When Hf2NbWC3 (space group P-1) is calculated with DFT (PBEsol), the heat of formation is -0.73 eV atom⁻¹.

When MgYNiCu (space group F-43m) is calculated with r2SCAN+rVV10, the heat of formation is -0.17 eV atom⁻¹.

When the calcium ruthenium rhodium arsenide CaRuRhAs₂ (space group No. 119) is calculated with r2SCAN meta-GGA, the heat of formation is -0.81 eV atom⁻¹.

We ran HSE06 hybrid DFT on CsRbK2Ca4Sb4 (space group I4mm) and found that its heat of formation is -0.90 eV atom⁻¹.

When intermetallic RuRh₂Pd (space group No. 166) is calculated with optB86b-vdW (remark: doubtful: it includes the strain energy of another functional's geometry), the heat of formation is 0.02 eV atom⁻¹.

When WCo8 (space group I4/mmm) is calculated with r2SCAN meta-GGA, the heat of formation is 0.12 eV atom⁻¹.

We ran SevenNet-l3i5 (machine-learned potential) on Hf3Si (space group I-4) and found that its heat of formation is -0.53 eV atom⁻¹.

When ZrMo3Hf2Ta2C4N4 (space group C2/m) is calculated with HSE06 hybrid DFT (remark: doubtful: it includes the strain energy of another functional's geometry), the heat of formation is -0.77 eV atom⁻¹.

We ran DFT-LDA on the indium gallium aluminum phosphide InGaAlP₃ (space group No. 9) (remark: doubtful: it includes the strain energy of another functional's geometry) and found that its heat of formation is -0.40 eV atom⁻¹.

When HgAl2Ga2Sb4Te (space group Pm) is calculated with SevenNet-l3i5 (machine-learned potential), the heat of formation is -0.16 eV atom⁻¹.

We ran HSE06 hybrid DFT on Ti₄AuC₂As (space group No. 187) (remark: doubtful: it includes the strain energy of another functional's geometry) and found that its heat of formation is -0.88 eV atom⁻¹.

When the hafnium tantalum molybdenum carbide HfTa₂MoC₃ (space group No. 160) is calculated with r2SCAN meta-GGA, the heat of formation is -0.61 eV atom⁻¹.

When In₆P₂As₃Sb (space group No. 25) is calculated with SCAN+rVV10, the heat of formation is -0.26 eV atom⁻¹.

We ran PET-OMat-S (machine-learned potential) on the yttrium copper silicide YCuSi (space group No. 187) and found that its heat of formation is -0.66 eV atom⁻¹.

When Nb₆SnGeC₂ (space group No. 38) is calculated with vdW-DF (remark: doubtful: it includes the strain energy of another functional's geometry), the heat of formation is -0.39 eV atom⁻¹.

When PdPt₃O₂Cl₄ (space group No. 12) is calculated with r2SCAN meta-GGA, the heat of formation is -0.48 eV atom⁻¹.

We ran rVV10 on a two-dimensional (2D) nanosheet of NiSeS (space group No. 166) (1-layer-thick film) and found that its heat of formation is -0.24 eV atom⁻¹.

When In₄Al₄As₅Sb₃ (space group No. 8) is calculated with WC (remark: doubtful: it includes the strain energy of another functional's geometry), the heat of formation is -0.21 eV atom⁻¹.

We ran DFT (PBEsol) on intermetallic Cu₇Al (space group No. 166) and found that its heat of formation is 0.00 eV atom⁻¹.

When SrLa2S2F4 (space group I4/mmm) is calculated with HSE06 hybrid DFT, the heat of formation is -3.58 eV atom⁻¹.

We ran DFT (PBEsol) on intermetallic Pd₂PtSn₂ (space group No. 36) and found that its heat of formation is -0.52 eV atom⁻¹.

When MgZrZn2 (space group P4/mmm) is calculated with r2SCAN+SOC, the heat of formation is -0.22 eV atom⁻¹.

When Y₆C₂N (space group No. 12) is calculated with HSE06 hybrid DFT (remark: doubtful: it includes the strain energy of another functional's geometry), the heat of formation is -0.68 eV atom⁻¹.

We ran r2SCAN+rVV10 on a two-dimensional (2D) nanosheet of Hf₄ZrS₅Se₅ (space group No. 8) (1-layer-thick film) (remark: doubtful: it includes the strain energy of another functional's geometry) and found that its heat of formation is -1.64 eV atom⁻¹.

In experiments on CdSeO4 (phase not stated), the formation enthalpy is -151.3 kcal/mol (298 K). When CdSeO₄ (space group No. 31) is calculated with DFT (PBEsol), the heat of formation is -0.90 eV atom⁻¹.

We ran MS-B86bl on SnTaVS6 (space group Cm) (remark: doubtful: it includes the strain energy of another functional's geometry) and found that its heat of formation is -0.66 eV atom⁻¹.

When intermetallic Mg₂Au₉ (space group No. 12) is calculated with MS1 (remark: doubtful: it includes the strain energy of another functional's geometry), the heat of formation is -0.35 eV atom⁻¹.

When intermetallic Mg₃Sc₄Ru (space group No. 123) is calculated with BEEF-vdW (remark: doubtful: it includes the strain energy of another functional's geometry), the heat of formation is -0.21 eV atom⁻¹.

When intermetallic Hf₂CuGa₂ (space group No. 127) is calculated with PET-OMAD-S (machine-learned potential), the heat of formation is -0.45 eV atom⁻¹.

We ran HSE06 hybrid DFT on Ti4Pt4AlInSb2 (space group I-4) and found that its heat of formation is -1.01 eV atom⁻¹.

We ran MACE-MPA-0 (machine-learned potential) on MoPt₂SeS₄Te (space group No. 1) (remark: doubtful: it includes the strain energy of another functional's geometry) and found that its heat of formation is -0.32 eV atom⁻¹.

We ran rMS-RPBEl on the calcium tungsten nitride Ca₂W₂N₅ (space group No. 12) (remark: doubtful: it includes the strain energy of another functional's geometry) and found that its heat of formation is -0.56 eV atom⁻¹.